Computed values

vacancy-ordered double perovskite Rb$_{2}$SnBr$_{6}$, cell and ions relaxed in r2SCAN+rVV10 by HSE06 => calculated E$_{gap}$ 2.24 eV